r²SCAN+rVV10 predicts that acetic acid adsorbed on α-cristobalite SiO2(101) with 4.9 Si-H per nm² (adsorbed as the whole molecule, 0.61 per square nanometre) (remark: at best metastable, as a reacted form is lower in r2SCAN+rVV10) has a shortest hydrogen bond (O-H···O, from the adsorbate's H to the acceptor) of 1.99 Å, a largest change in C-O bond length on adsorption of -0.007 Å, a largest change in O-H bond length on adsorption of 0.007 Å and a largest change in C-C bond length on adsorption of -0.001 Å.